{"compound": "C", "space_group": "Fd-3m", "system": "Y on C's site, net spin 1 μB at charge 0 and 0 μB at charge -1", "method": "HISS", "ΔQ (0/-1) [amu^½ Å]": 3.04, "largest atom displacement on changing charge state, 0/-1 [Å]": 0.29}